Formula	Space group	Case	Theory	Remark	Result
Hf2FeIr3	Cmmm	-	PET-OMat-S (machine-learned potential)	-	volume 16.0 Å³ per atom
Nb5Ga6	Cmmm	-	GGA-PBEsol	-	volume 16.2 Å³ per atom
Ca6SnSiO2	P4/mmm	-	B1WC	-	calculated smallest direct gap 0.547 eV
ScNiGa	P-62m	-	r²SCAN	-	density 6.223 g/cm³; mean distance to the nearest neighbour 2.561 Å; lattice constant a 6.794 Å; lattice constant c 3.471 Å; mean distance from the Ni site to its 9 nearest neighbours 2.622 Å
MgAl2GeO6	P-3m1	-1.6% biaxial strain in the (0001) plane	HSE06+D3	-	volume 10.3 Å³ per atom
AlTiTaO6	P4_2nm	-	GGA-PBEsol	-	energy of formation -3.03 eV per atom
Sc2Ag2Cu2CdIn	P-4m2	-	r²SCAN	-	volume 17.6 Å³ per atom
Au2Ag6Sb	Immm	-	HSE	doubtful	density of states within about 0.2 eV of the Fermi level 0.216 states/eV per atom